Computed values

DFT-PBE gives the (110) surface of L10 NiZn in P4/mmm (9.6 Å film) an electronic density of states near the Fermi level (within about 0.2 eV) of 0.406 states/eV per atom.
DFT (LDA) predicts that Hf₂ZrS₅Te in Cm (remark: doubtful) has an electronic density of states near the Fermi level (within about 0.2 eV) of 0.113 states/eV per atom.
DFT-r2SCAN gives rutile WO2 in P42/mnm an electronic density of states near the Fermi level (within about 0.2 eV) of 0.281 states/eV per atom.
rev-vdW-DF2 predicts that the (110) facet of NaCl-type indium monophosphide (7.7 Å film) has an electronic density of states near the Fermi level (within about 0.2 eV) of 0.345 states/eV per atom.
PBE+D3 gives the (112̄0) facet of Cu₂SnBi in P6̄m2 (8.5 Å film) (remark: doubtful) an electronic density of states near the Fermi level (within about 0.2 eV) of 0.365 states/eV per atom.
DFT-PBEsol predicts that a (111)-oriented film of dimagnesium germanide (Mg₂Ge) (about 11 Å thick, with Sn for the outermost Mg) has an electronic density of states near the Fermi level (within about 0.2 eV) of 0.195 states/eV per atom.
DFT-PBE predicts that NbOSe in P6₃mc has an electronic density of states near the Fermi level (within about 0.2 eV) of 1.224 states/eV per atom.
DFT-PBEsol predicts that the (112̄0) facet of Ag₃Al₄ in R3m (7.3 Å film) has an electronic density of states near the Fermi level (within about 0.2 eV) of 0.375 states/eV per atom.
In experiments on Fe0.5Ni0.5 (alloy, Fm-3m), the ordered moment is 2.6 μB (for Fe, neutron diffraction and magnetometry). DFT-PBEsol gives NiFe in R3̄m an electronic density of states near the Fermi level (within about 0.2 eV) of 0.916 states/eV per atom, an average vF of 3.409 10⁵ m/s, a degree of spin polarisation around EF of -61.14 % and a largest on-site spin moment of 2.533 Bohr magnetons.
DFT-PBE gives the (100) facet of ordered Pt₂Ge₀.₅Si₀.₅ in C2/m (13.3 Å film) an electronic density of states near the Fermi level (within about 0.2 eV) of 0.258 states/eV per atom.
DFT-r2SCAN predicts that the (100) facet of NbWMoSi₆ in Fmm2 (4.6 Å film) has an electronic density of states near the Fermi level (within about 0.2 eV) of 0.600 states/eV per atom.
DFT-PBEsol gives the (101) facet of Cu₂TlS₂ in I4/mmm (7.1 Å film) an electronic density of states near the Fermi level (within about 0.2 eV) of 0.448 states/eV per atom.